First-principles data

When a Ga atom (bonded to 4 O; 2.72 Å from the defect) at interstitial H (charge -1; as H on metal; nearest metals Zn at 1.6 Å, Ga at 1.8 Å, Ga at 2.7 Å, In at 3.1 Å and Ga at 3.3 Å) in amorphous InGaZnO4 (a-InGaZnO4) is calculated with r2SCAN meta-GGA (remark: such values missed their lab check; a learned potential made the glass; usually not the lowest form at this charge; the sign means little, as η is near 1), the quadrupole coupling C_Q of ⁷¹Ga is -8.9 MHz and the field-gradient asymmetry η is 0.95.